Computed values

WC gives L21 YAu₂In a N(E) within ~0.2 eV of EF of 0.408 states/eV per atom.
HSE06 predicts that Rh₄Zn₃Al intermetallic (I4/mmm) has a N(E) within ~0.2 eV of EF of 0.324 states/eV per atom, an isotropic shear modulus μ (Hill approximation) of 94.31 GPa, a Young's modulus (Voigt–Reuss–Hill average) of 243.6 GPa, a c11 of 334.6 GPa, a c12 of 106.5 GPa and a c13 of 144.5 GPa.
HSE06 gives Cu2Co2PtNi (P4/mmm) (+1% biaxial strain in the (001) plane) a N(E) within ~0.2 eV of EF of 0.363 states/eV per atom, a spin polarization P close to the Fermi level of -34.99 % and a largest local magnetic moment (spin contribution) of 2.363 Bohr magnetons.
WC predicts that Cs2AuCdI (P4/nmm) (at 8 GPa) has a N(E) within ~0.2 eV of EF of 0.177 states/eV per atom.
HSE06 predicts that CrB-type tantalum monoboride (+0.8% equibiaxial strain in (001)) has a N(E) within ~0.2 eV of EF of 0.192 states/eV per atom, an average band velocity magnitude at EF of 7.190 10⁵ m/s, a strain energy of 2.783 meV per atom and a mean in-plane normal stress in the tension-positive convention of 4.916 GPa.
PBEsol gives LuCoIrGe2 (I-4m2) (-0.75% biaxial strain in the (001) plane) a N(E) within ~0.2 eV of EF of 0.410 states/eV per atom, a strain energy of 1.515 meV per atom and a mean in-plane normal stress in the tension-positive convention of -2.048 GPa.
MS0 gives La2Pt (I4/mcm) (on the lattice of La2Ni) a N(E) within ~0.2 eV of EF of 0.971 states/eV per atom.
r2SCAN+rVV10 gives HfNi intermetallic (Cmcm) (using the HfPd cell parameters) a N(E) within ~0.2 eV of EF of 0.649 states/eV per atom and an average band velocity magnitude at EF of 3.173 10⁵ m/s.
r2SCAN+rVV10 gives tin tantalum fluoride (SnTaF₆) (Fm3̄m) a N(E) within ~0.2 eV of EF of 1.533 states/eV per atom.
rSCAN gives LaZn2InGe (Imm2) a N(E) within ~0.2 eV of EF of 0.373 states/eV per atom.
BEEF-vdW gives Pt5Cd (C2/m) (on the lattice of Pt5Zn) a N(E) within ~0.2 eV of EF of 1.019 states/eV per atom.
SCAN+rVV10 predicts that calcium zinc germanide (CaZnGe) (P4/nmm) (using the CaZnSn cell parameters) has a N(E) within ~0.2 eV of EF of 0.194 states/eV per atom.